Calculated properties

antiperovskite Sr3SnO (Pm-3m, No. 221) was studied in N12, where its theoretical band gap equals 0.00 eV.
SrHgBi (P6_3mc, No. 186) was studied in r2SCAN (remark: doubtful), where its cell volume per atom equals 32.5 Å^3/atom.
Within MACE-MPA-0 (machine-learned potential), TaTiCo2Pt2Al2 (Pmm2, No. 25) ((1,1) superlattice) is found to have a heat of formation of -0.58 eV/atom.
Within r2SCAN, Hf2Ti2In2AlGa (Pmm2, No. 25) ((1,1) superlattice) is found to have a heat of formation of -0.35 eV/atom.